- Ti2Mo2CN (I-4m2): PET-OMAD-S (machine-learned potential) polycrystalline shear modulus in the Voigt-Reuss-Hill approximation 88.59 GPa, isotropic Young's modulus in the Voigt–Reuss–Hill (VRH) scheme 229.3 GPa, stiffness matrix element C11 417.4 GPa, stiffness matrix element C12 130.2 GPa, stiffness matrix element C13 136.8 GPa, stiffness matrix element C33 178.9 GPa
- AuGaTe$_2$ (P3m1): PET-OMat-S (machine-learned potential) polycrystalline shear modulus in the Voigt-Reuss-Hill approximation 8.64 GPa, isotropic Young's modulus in the Voigt–Reuss–Hill (VRH) scheme 24.22 GPa, stiffness matrix element C11 57.03 GPa, stiffness matrix element C12 47.70 GPa, stiffness matrix element C13 23.06 GPa, stiffness matrix element C33 68.45 GPa
- Cu$_3$In$_2$AlO$_6$ (C2/m): MACE-MPA-0 (machine-learned potential) polycrystalline shear modulus in the Voigt-Reuss-Hill approximation 45.86 GPa, isotropic Young's modulus in the Voigt–Reuss–Hill (VRH) scheme 123.2 GPa, Poisson's ratio ν$_H$ in the Hill approximation 0.343, longitudinal sound velocity v$_l$ (polycrystalline) 5.747 km s⁻¹, transverse sound velocity v$_t$ of the polycrystalline aggregate 2.811 km s⁻¹, Θ$_D$ (elastic) 400.3 K
- Ge$_5$C$_3$ (P$\bar{4}$3m): r2SCAN polycrystalline shear modulus in the Voigt-Reuss-Hill approximation 107.9 GPa, isotropic Young's modulus in the Voigt–Reuss–Hill (VRH) scheme 257.4 GPa, stiffness matrix element C11 248.4 GPa, stiffness matrix element C12 85.01 GPa, stiffness matrix element C44 130.0 GPa, maximum phonon frequency at Γ (simulation cell) 621.6 cm^-1